gas-phase dissociation ZrCl(OMe)3⁺ → Zr(OMe)3⁺ + Cl by ωB97M-V//ωB97X-D3(BJ) (remark: not checked against measurements) -> fragmentation energy at 0 K 1.62 eV
oxygen-deficient Al-doped rutile TiO2 (2 Ti-site Al and 1 O vacancy in 16 f.u.), lowest-energy arrangement considered, +1% biaxial epitaxial strain, (100) film, SG P1, axes as in ideal rutile by r²SCAN+rVV10 (remark: not checked against measurements; the rutile cell can't hold a distortion that may lower it; the cell is polar, so this may be a frozen ferroelectric's response; undoped rutile TiO2 comes out much too soft; includes local shifts around the defects) -> ionic polarization calculated from formal charges 9.7 μC/cm²
the gas-phase silylation MoOCl4 + SiH2Cl2 → MoO(SiHCl2)Cl3 + HCl by ωB97X-D3(BJ) (ωB97X-V for some structures) -> ΔS‡(298 K, 1 bar) relative to separated reactants on the singlet surface -157.1 J/(mol K), zero-point vibrational energy contribution to the enthalpy of activation from separated reactants along the singlet path -5.5 kJ mol⁻¹
non-crystalline In-Zn oxide of metal composition In:Zn = 5:1, O atom (bonded to 2 In and 1 Zn at 1.93 to 2.03 Å), defect-free, melt-quenched sample 1 by r²SCAN with semicore states (remark: such values missed their lab check; a learned potential made the glass) -> electric quadrupole coupling constant C_Q of the O-17 nucleus 5.29 MHz
amorphous phase of InGaZnO4 (270 K/ps quench), In atom (bonded to 5 O; 2.53 Å from the defect) at interstitial H (charge +1; as a hydroxyl; nearest metals Zn at 2.3 Å, In at 2.5 Å, Zn at 2.8 Å, In at 2.9 Å and Zn at 3.1 Å) by r2SCAN (remark: such values missed their lab check, which had only other elements; a learned potential made the glass) -> ¹¹⁵In C_Q 159 MHz, EFG asymmetry parameter η 0.81
disilicon dinitride oxide (Si2N2O) in #36, point defect Vac_Si, charge -4, atom: Si with 2 N at 1.59 to 1.77 Å and 2 O at 1.69 to 1.71 Å, part of the defect by PBEsol ΔSCF on r²SCAN geometries (remark: such values missed their lab check; the frozen core may make Si's shifts 10 to 20% too large) -> binding-energy shift of the Si 2p photoemission peak from its position in the defect-free material -3.33 eV
one Bi atom on free-standing monolayer 1H-WSe2 with one Se vacancy in the upper face by rev-vdW-DF2 on r²SCAN+rVV10 geometries (remark: the same calculation in r2SCAN+rVV10 missed its lab check) -> binding energy at the global-minimum site with respect to the free atom, positive if bound 2.99 eV, ΔETS for atom permeation, referenced to the gas-phase atom 4.42 eV, energy of the most strongly bound site measured from the adatom state on the pristine sheet -2.66 eV, energy difference between the penetration transition state and an adatom on the pristine sheet, positive if the transition state is higher 4.75 eV
L12 Al3Sc Σ5 (210)[001] STGB containing Ti substituted for Al, 0.89 at/nm² of solute by PBEsol + Landauer transport (remark: the same calculation in r2SCAN missed its lab check on pure metals' clean boundaries; what a magnetic solute adds depends strongly on the functional; the functionals differ on the solute's moment; may not be converged; its magnetic state is unsure) -> spin-up areal resistance 4.01 fΩ m², AR_↓ 3.85 fΩ m²
Ga(NMe2)3 adsorbed on bare wurtzite ZnO(10-10), coverage 0.75 per nm², intact by RPBE-D3//r²SCAN+rVV10 (remark: not checked against measurements; counts from the monomer, though the vapour can be largely dimers) -> Ead (negative values indicate attraction to the surface) -3.37 eV
second transition state in the aqueous cleavage of the Si-Br bond of SiH2(SiH3)-Br (a cluster model of silicon after a halogen's etch) by acid hydrolysis with H3O⁺, 3 further explicit waters, etchant at 1 mol/L, associative path; at this point: Si-Br breaks and H transfer by B3LYP-D4/C-PCM -> silicon–bromine separation along the bond to the leaving group 3.037 Å, absolute value of the imaginary frequency 471 cm-1
copper dialuminide (CuAl2) in #140, O atoms randomly occupying interstitial sites, 6.2 for every 100 atomic sites of the perfect crystal by r²SCAN on PBEsol geometries -> approximate percentage of the projected density of states at EF on Cu atoms 55 %, approximate percentage of the projected density of states at EF on Al atoms 42 %, approximate percentage of the projected density of states at EF on O atoms 3 %
gaseous SnCl3(OCH2CF3), name: trichloro(2,2,2-trifluoroethoxo)tin by binary-encounter-Bethe (BEB) theory on Hartree-Fock orbitals with an ωB97M-V threshold (remark: not checked against measurements) -> Maxwellian-averaged ionization rate coefficient at an electron temperature of 2 eV 1.9e-16 m³/s, Maxwellian-averaged ionization rate coefficient at an electron temperature of 3 eV 2.1e-15 m³/s, Maxwellian-averaged ionization rate coefficient at an electron temperature of 5 eV 1.7e-14 m³/s, Maxwellian-averaged ionization rate coefficient at an electron temperature of 10 eV 1.1e-13 m³/s
clean Cu(111) surface, reaction HfCl4 → HfCl3* + Cl* at a full inhibitor layer of diethyl sulfide (bound by Et2S → C4H9S* + ½ H2; 2.7 per nm²), less one molecule per cell,, 1.48 nm² surface unit cell, gas-phase pressure of 10 Pa by transition-state theory on r²SCAN+rVV10 (remark: not checked against measurements; the inhibitors move aside, over an unknown barrier; the product can fall back, so it assumes a further step that takes 1 s; with estimated vibrations) -> log₁₀ of the net reaction rate per surface site (s⁻¹) at 150 °C, side reactions ignored -0.2, log₁₀ of the net reaction rate per surface site (s⁻¹) at 250 °C, side reactions ignored 0.0, log₁₀ of the net reaction rate per surface site (s⁻¹) at 350 °C, side reactions ignored -0.4
In-site-doped InAs (F-43m) with 6.6×10²⁰ Sn atoms per cm³ (3.7% of that sublattice), periodic impurity array (q = 0), undoped r2SCAN+rVV10 latt. params., w/o SOC by TASK on r²SCAN geometries (remark: not checked against measurements; the band is ill-defined at some k-points) -> band velocity renormalization v/v_undoped at the Fermi surface (corrected for Brillouin-zone folding) 1, spectral weight of the unfolded band at the Fermi surface 91 %, Sn-projected weight of the band at EF 4.8 %, Fermi-surface band character from the original atom on the dopant site, before substitution 2.2 %
TiI4 adsorbed on the clean, buckled-dimer Si(100)-p(2×2) surface, undissociated, 0.85 molecules/nm² by rev-vdW-DF2//r²SCAN+rVV10 (remark: the same calculation in r2SCAN+rVV10 missed its lab check; at best metastable, as a reacted form is lower in r2SCAN+rVV10) -> Ead (negative values indicate attraction to the surface) -2.25 eV
substitutional Sb on the Si site at the coherent C54 TiSi2(001)/O-terminated α-quartz SiO2(0001) interface, substituting for Si 1.3 Å from the interface plane, one solute atom per 0.59 nm², matched at 1:1 surface cells, rotated by 0.1°, SiO2 strained by -2.9% and -3.4%, with a the shortest axis and c the longest by r2SCAN (remark: not checked against measurements; an idealized interface, with no sites tried inside the SiO2) -> bulk-to-segregation-site energy difference for the solute, substitutional in bulk TiSi2 as reference (negative = exothermic segregation) -0.38 eV